crystal, space group, method, ΔE_mix vs. P4/mmm La2AsSb and P4/mmm La2AsP [meV/atom]
tetragonal La8As4SbP3, I4/mmm, DFT-PBEsol, 1.508